K₂PbBr₄ (space group C2/m)
functional: optPBE-vdW
remark: doubtful: it relaxed to a cell whose proportions differ from the given one's by over 8%
lowest zone-centre optic mode frequency (negative when imaginary): 39.73 cm⁻¹

NiGaSb (space group R-3m)
functional: PBEsol
elastic constant C33: 128.2 GPa
elastic constant C44: 34.38 GPa
intraband plasma frequency ωp (isotropic average): 5.873 eV
Drude plasma frequency for light polarized in the basal plane: 5.769 eV
c-axis unscreened plasma energy: 6.076 eV
mean ρ0 × λ over crystal directions: 11.16 10⁻¹⁶ Ω m²